{"compound": "WMoAs2Br2", "space_group": "P3m1", "method": "PBEsol+DMFT", "largest screened d-shell local moment in the paramagnetic phase [μ_B]": 0.033, "maximum equal-time d-shell moment [μ_B]": 1.718}
{"compound": "iridium nickel silicide Ir3NiSi2", "space_group": "I-42d", "method": "PBEsol+DMFT", "largest screened d-shell local moment in the paramagnetic phase [μ_B]": 0.077, "maximum equal-time d-shell moment [μ_B]": 1.003, "quasiparticle mass enhancement factor m*/mb": 1.080}
{"compound": "chromium vanadium molybdenum nitride CrVMoN3", "space_group": "P3m1", "method": "PBEsol+DMFT", "largest screened d-shell local moment in the paramagnetic phase [μ_B]": 1.707, "maximum equal-time d-shell moment [μ_B]": 2.391}
{"compound": "Cr2MnGeS6", "space_group": "R3", "system": "ordered, space group R3, 100% unlike pairs", "method": "PBEsol+DMFT", "largest screened d-shell local moment in the paramagnetic phase [μ_B]": 4.353, "maximum equal-time d-shell moment [μ_B]": 4.414}
{"compound": "Pd2Ni3In3", "space_group": "P-62m", "method": "PBEsol+DMFT", "largest screened d-shell local moment in the paramagnetic phase [μ_B]": 0.127, "maximum equal-time d-shell moment [μ_B]": 0.981, "quasiparticle mass enhancement factor m*/mb": 1.472}
{"compound": "MnCu3Se2S2", "space_group": "Cmm2", "method": "PBEsol+DMFT", "largest screened d-shell local moment in the paramagnetic phase [μ_B]": 2.248, "maximum equal-time d-shell moment [μ_B]": 2.746}
{"compound": "nickel aluminum telluride Ni6AlTe2", "space_group": "I4mm", "method": "PBEsol+DMFT", "largest screened d-shell local moment in the paramagnetic phase [μ_B]": 0.124, "maximum equal-time d-shell moment [μ_B]": 1.005, "quasiparticle mass enhancement factor m*/mb": 1.454}
{"compound": "Co-Pt-Ni compound Co4PtNi", "space_group": "P-6m2", "method": "PBEsol+DMFT", "largest screened d-shell local moment in the paramagnetic phase [μ_B]": 1.072, "maximum equal-time d-shell moment [μ_B]": 1.716, "quasiparticle mass enhancement factor m*/mb": 2.532}
{"compound": "1T-palladium diselenide", "space_group": "P-3m1", "method": "PBEsol+DMFT", "largest screened d-shell local moment in the paramagnetic phase [μ_B]": 0.040, "maximum equal-time d-shell moment [μ_B]": 0.944, "quasiparticle mass enhancement factor m*/mb": 1.032}
{"compound": "PbTi4C2Se", "space_group": "P-6m2", "method": "PBEsol+DMFT", "largest screened d-shell local moment in the paramagnetic phase [μ_B]": 0.091, "maximum equal-time d-shell moment [μ_B]": 1.574, "quasiparticle mass enhancement factor m*/mb": 1.126}
{"compound": "CaVCrB6", "space_group": "Imm2", "method": "PBEsol+DMFT", "largest screened d-shell local moment in the paramagnetic phase [μ_B]": 0.255, "maximum equal-time d-shell moment [μ_B]": 1.889, "quasiparticle mass enhancement factor m*/mb": 1.185}
{"compound": "NbSi2O6", "space_group": "P-31m", "system": "under uniaxial strain of +0.75% in the [0001] direction", "method": "PBEsol+DMFT", "largest screened d-shell local moment in the paramagnetic phase [μ_B]": 0.937, "maximum equal-time d-shell moment [μ_B]": 1.475}
{"compound": "Fe-Ga-Tl compound Fe6GaTl", "space_group": "P4/mmm", "system": "(001) plane strained biaxially by +0.75%", "method": "PBEsol+DMFT", "largest screened d-shell local moment in the paramagnetic phase [μ_B]": 2.130, "maximum equal-time d-shell moment [μ_B]": 2.492}
{"compound": "C40 chromium disilicide", "space_group": "P6222", "method": "PBEsol+DMFT", "largest screened d-shell local moment in the paramagnetic phase [μ_B]": 0.042, "maximum equal-time d-shell moment [μ_B]": 1.801}
{"compound": "In-Co-Ni-Bi compound In2CoNiBi2", "space_group": "R3m", "method": "PBEsol+DMFT", "largest screened d-shell local moment in the paramagnetic phase [μ_B]": 0.228, "maximum equal-time d-shell moment [μ_B]": 1.389, "quasiparticle mass enhancement factor m*/mb": 1.306}
{"compound": "GaCo2Zr Heusler alloy", "system": "(001) plane strained biaxially by -2%", "method": "PBEsol+DMFT", "largest screened d-shell local moment in the paramagnetic phase [μ_B]": 0.361, "maximum equal-time d-shell moment [μ_B]": 1.432, "quasiparticle mass enhancement factor m*/mb": 1.663}